First-principles data

Calculations on Mo2BP (space group P6_3/mmc) with PET-OMAD-S (machine-learned potential) yield a bulk modulus K of 226 GPa. With HSE06 hybrid DFT, we obtain for Sc3Pt2Al (space group Immm) (-3% biaxial strain in the (001) plane) a computed bandgap of 0.0 eV. With DFT (PBEsol), we obtain for Sc2La2Si2N (space group I4/mmm) an electrical resistivity at 300 K of 102 μΩ cm. Calculations on Mg2Ru2P (space group P4/mbm) with PET-OMat-S (machine-learned potential) yield a V/N of 16 Å³ per atom.